Relaxed structures from a DFT study of CH3 adsorbed on Si-terminated MnP-type RhSi(011) (axes b < a < c) precovered with 20.2 Rh per nm²

They can include metastable forms and reference structures, such as a clean host or a free molecule. Learned potentials proposed many of the starting structures, and made any amorphous part.

A slab (CH3Rh80Si48), relaxed in rev-vdW-DF2 with the first 48 atoms held:
132
Lattice="13.2151 0 0 -5.5688 11.9845 0 0 0 25" pbc="T T F"
Si 12.645 1.027 6
Si 5.431 1.414 6
Si 7.949 4.023 6
Si 0.735 4.41 6
Si 3.253 7.019 6
Si 9.255 7.406 6
Si -1.443 10.016 6
Si 4.559 10.403 6
Rh 10.353 0.718 6.726
Rh 1.421 2.201 6.726
Rh 5.657 3.714 6.726
Rh 9.94 5.197 6.726
Rh 0.961 6.71 6.726
Rh 5.244 8.194 6.726
Rh -3.735 9.707 6.726
Rh 0.548 11.19 6.726
Rh 3.475 0.243 6.992
Rh 7.711 1.756 6.992
Rh -1.221 3.239 6.992
Rh 3.015 4.752 6.992
Rh 7.298 6.235 6.992
Rh -1.681 7.748 6.992
Rh 2.602 9.231 6.992
Rh 6.838 10.744 6.992
Si 3.701 2.543 7.718
Si 9.702 2.93 7.718
Si -0.995 5.539 7.718
Si 5.006 5.926 7.718
Si 7.524 8.535 7.718
Si 0.31 8.922 7.718
Si 2.828 11.531 7.718
Si -4.386 11.918 7.718
Si 0.161 2.173 8.795
Si 6.162 2.559 8.795
Si 8.68 5.169 8.795
Si 1.466 5.556 8.795
Si 3.984 8.165 8.795
Si -3.23 8.552 8.795
Si -0.712 11.161 8.795
Si 5.289 11.548 8.795
Rh 6.848 0.35 9.521
Rh 11.084 1.863 9.521
Rh 2.152 3.346 9.521
Rh 6.388 4.859 9.521
Rh -2.544 6.343 9.521
Rh 1.692 7.856 9.521
Rh 5.975 9.339 9.521
Rh -3.004 10.852 9.521
Rh 4.228 1.41 9.77
Rh 8.452 2.932 9.772
Rh -0.469 4.4 9.765
Rh 3.756 5.929 9.771
Rh 8.053 7.4 9.769
Rh -0.94 8.924 9.773
Rh 3.356 10.396 9.771
Rh 7.58 11.919 9.77
Si 9.094 0.74 10.546
Si 4.397 3.736 10.545
Si -0.302 6.729 10.544
Si 8.219 9.725 10.549
Si 1.966 1.069 10.55
Si 10.49 4.064 10.553
Si 5.793 7.06 10.55
Si 1.099 10.055 10.551
Si 5.605 0.343 11.56
Si 11.601 0.736 11.56
Si 0.908 3.331 11.568
Si 6.903 3.732 11.567
Si 9.431 6.328 11.567
Si 2.21 6.732 11.569
Si 4.736 9.327 11.563
Si -2.491 9.72 11.559
Rh 3.32 0.072 12.285
Rh 7.617 1.543 12.29
Rh -1.378 3.07 12.3
Rh 2.915 4.536 12.282
Rh 7.143 6.06 12.288
Rh -1.77 7.526 12.296
Rh 2.448 9.052 12.296
Rh 6.751 10.533 12.289
Rh 0.625 1.045 12.472
Rh 4.935 2.505 12.458
Rh 9.137 4.036 12.46
Rh 0.254 5.486 12.452
Rh 4.449 7.025 12.465
Rh 8.762 8.483 12.457
Rh -0.25 10.021 12.462
Rh 4.056 11.481 12.453
Si 2.928 2.029 13.734
Si 9.551 2.025 13.743
Si 2.061 11.012 13.743
Si 4.835 5.008 13.756
Si -1.698 5.065 13.767
Si 0.144 8.004 13.752
Si 6.765 7.988 13.75
Si -4.558 11.021 13.768
Rh 5.704 0.274 13.939
Rh 11.476 0.78 13.933
Rh 4.852 9.252 13.94
Rh -2.618 9.795 13.932
Rh 1.006 3.279 13.966
Rh 6.784 3.798 13.953
Rh 9.545 6.243 13.967
Rh 2.085 6.779 13.956
Rh 3.382 0.161 15.145
Rh 7.664 1.639 15.148
Rh -1.356 3.132 15.108
Rh 2.537 9.146 15.148
Rh 4.802 2.352 15.229
Rh 9.052 3.852 15.242
Rh 2.964 4.629 15.19
Rh 7.231 6.14 15.183
Rh 4.338 6.848 15.247
Rh -1.751 7.68 15.169
Rh 8.633 8.341 15.235
Rh -0.368 9.879 15.222
Rh 6.781 10.631 15.179
Rh 3.944 11.321 15.234
Rh 0.492 0.872 15.263
Rh 0.146 5.326 15.353
Rh 10.103 1.619 16.128
Rh 2.338 2.352 16.132
Rh 5.426 4.633 16.137
Rh -2.356 5.41 16.146
Rh 0.73 7.689 16.117
Rh 6.161 8.355 16.126
Rh -3.973 10.632 16.13
Rh 1.469 11.359 16.119
C -0.31 5.138 17.393
H 0.112 4.174 17.714
H -1.38 5.137 17.807
H 0.169 5.966 17.949

A slab (Rh80Si48), relaxed in rev-vdW-DF2 with the first 48 atoms held:
128
Lattice="13.2151 0 0 -5.5688 11.9845 0 0 0 25" pbc="T T F"
Si 12.645 1.027 6
Si 5.431 1.414 6
Si 7.949 4.023 6
Si 0.735 4.41 6
Si 3.253 7.019 6
Si 9.255 7.406 6
Si -1.443 10.016 6
Si 4.559 10.403 6
Rh 10.353 0.718 6.726
Rh 1.421 2.201 6.726
Rh 5.657 3.714 6.726
Rh 9.94 5.197 6.726
Rh 0.961 6.71 6.726
Rh 5.244 8.194 6.726
Rh -3.735 9.707 6.726
Rh 0.548 11.19 6.726
Rh 3.475 0.243 6.992
Rh 7.711 1.756 6.992
Rh -1.221 3.239 6.992
Rh 3.015 4.752 6.992
Rh 7.298 6.235 6.992
Rh -1.681 7.748 6.992
Rh 2.602 9.231 6.992
Rh 6.838 10.744 6.992
Si 3.701 2.543 7.718
Si 9.702 2.93 7.718
Si -0.995 5.539 7.718
Si 5.006 5.926 7.718
Si 7.524 8.535 7.718
Si 0.31 8.922 7.718
Si 2.828 11.531 7.718
Si -4.386 11.918 7.718
Si 0.161 2.173 8.795
Si 6.162 2.559 8.795
Si 8.68 5.169 8.795
Si 1.466 5.556 8.795
Si 3.984 8.165 8.795
Si -3.23 8.552 8.795
Si -0.712 11.161 8.795
Si 5.289 11.548 8.795
Rh 6.848 0.35 9.521
Rh 11.084 1.863 9.521
Rh 2.152 3.346 9.521
Rh 6.388 4.859 9.521
Rh -2.544 6.343 9.521
Rh 1.692 7.856 9.521
Rh 5.975 9.339 9.521
Rh -3.004 10.852 9.521
Rh 4.229 1.409 9.773
Rh 8.451 2.931 9.771
Rh -0.466 4.404 9.772
Rh 3.755 5.927 9.772
Rh 8.053 7.401 9.771
Rh -0.94 8.923 9.771
Rh 3.356 10.397 9.771
Rh 7.579 11.919 9.772
Si 9.094 0.738 10.547
Si 4.398 3.734 10.549
Si 10.49 4.064 10.548
Si -0.299 6.73 10.549
Si 5.793 7.06 10.549
Si 8.22 9.727 10.548
Si 1.097 10.056 10.549
Si 1.971 1.067 10.551
Si 5.607 0.339 11.564
Si 11.6 0.735 11.564
Si 0.913 3.335 11.566
Si 6.903 3.731 11.564
Si 9.429 6.331 11.565
Si 2.205 6.727 11.564
Si 4.733 9.328 11.564
Si -2.489 9.723 11.563
Rh 3.321 0.068 12.292
Rh 7.617 1.538 12.289
Rh -1.374 3.066 12.291
Rh 2.922 4.536 12.29
Rh 7.142 6.061 12.291
Rh -1.776 7.531 12.29
Rh 2.447 9.057 12.29
Rh 6.744 10.527 12.291
Rh 0.623 1.033 12.462
Rh 4.936 2.499 12.46
Rh 9.143 4.028 12.46
Rh 0.24 5.494 12.459
Rh 4.445 7.026 12.461
Rh 8.759 8.492 12.458
Rh -0.25 10.021 12.461
Rh 4.065 11.489 12.458
Si 2.939 2.023 13.749
Si -1.756 5.021 13.749
Si 6.763 8.016 13.748
Si 2.07 11.014 13.746
Si 9.541 2.013 13.753
Si 4.851 5.014 13.751
Si 0.15 8.007 13.752
Si -4.547 11.001 13.753
Rh 5.706 0.26 13.948
Rh 11.486 0.797 13.946
Rh 1.008 3.257 13.95
Rh 6.791 3.79 13.946
Rh 9.526 6.252 13.948
Rh 2.092 6.787 13.946
Rh 4.831 9.25 13.948
Rh -2.602 9.785 13.945
Rh 3.38 0.156 15.159
Rh 0.531 0.858 15.239
Rh 7.662 1.643 15.168
Rh 4.814 2.334 15.243
Rh -1.317 3.153 15.158
Rh 9.05 3.852 15.239
Rh 2.967 4.637 15.161
Rh 0.118 5.331 15.241
Rh 7.202 6.148 15.159
Rh 4.351 6.848 15.241
Rh -1.733 7.637 15.164
Rh 8.638 8.327 15.24
Rh 2.504 9.145 15.155
Rh -0.345 9.845 15.241
Rh 6.787 10.634 15.167
Rh 3.941 11.323 15.241
Rh 10.119 1.623 16.132
Rh 2.341 2.378 16.134
Rh 5.422 4.618 16.13
Rh -2.355 5.375 16.133
Rh 0.723 7.616 16.131
Rh 6.163 8.371 16.129
Rh -3.969 10.611 16.13
Rh 1.468 11.366 16.133
